First-principles data

GGA-PBEsol run on tetragonal LaIr₂GeSi [I4mm] finished: formation enthalpy = -0.94 eV atom⁻¹
optB88-vdW run on tetragonal Cu₂ZnSnS₄ (CZTS) [P-42c], In_Sn, 1 in 4 (remark: doubtful: it includes the strain energy of another functional's geometry) finished: energy of substitution = -0.29 eV
r²SCAN run on tetragonal Nb₂Pt₉Al [P4/mmm] finished: cell parameter a = 3.947 Å, c-axis lattice parameter = 11.86 Å
mBEEF run on TiN (titanium nitride), Sc_Ti, 12.5% Sc finished: N(E) within ~0.4 eV of EF = 0.402 states/eV per atom
GGA-PBEsol run on monoclinic aluminum niobate [C2/m], Hf_Al, 25% Hf finished: calculated largest energy gap near the Fermi level = 3.265 eV, calculated HOMO-LUMO energy gap ΔEHL = 0.000 eV
MS-PBEl run on Nb6NiAu [Pm-3], Co substituting for Ni, 1 in 4 finished: N(E) within ~0.4 eV of EF = 1.143 states/eV per atom
LDA run on orthorhombic V₃C [Pnma] (remark: doubtful: it includes the strain energy of another functional's geometry) finished: formation enthalpy = -0.35 eV atom⁻¹
GGA-PBEsol run on tetragonal Np₂Ni₂In [P4/mbm], (100)-oriented surface, 10.5 Å film (remark: not the ground state) finished: average nearest-neighbor distance = 2.604 Å, distance between the top and bottom atomic planes of the slab = 9.073 Å, minimum distance between any two atoms = 2.472 Å